First-principles data

BaCaHgF6 (Imm2) / HSE06 hybrid DFT / conduction-band effective mass 0.73 m_e
ordered NbTaGe0.5Si0.5 (P4mm) / DFT (PBEsol) (remark: without LO-TO splitting) / highest-frequency Γ mode without LO–TO splitting 382 cm⁻¹
Li5YO4 (C2/m) / r2SCAN+D3(BJ) / hole conductivity effective mass (directional harmonic mean) 1.322 m_e
zinc telluride (P63mc) / DFT-LDA / computed bandgap 1.35 eV; vs experiment: ZnTe (F-43m): band gap 2.26 eV (298 K)
FrRuCl4F2 (P-1) / HSE06 hybrid DFT (remark: not the ground state) / magnetization M 0.38 Bohr magnetons per atom
ZnNi2Ga (P4/mmm) / r2SCAN meta-GGA / lowest zone-center optical phonon frequency (negative if imaginary) 158.1 cm⁻¹
TiPtRu2 (P4/mmm) / SOGGA / volume 13.9 Å^3/atom
CsNa2LaI6 (R3) / DFT (PBEsol) (remark: doubtful) / hole conductivity effective mass (directional harmonic mean) 1.563 m_e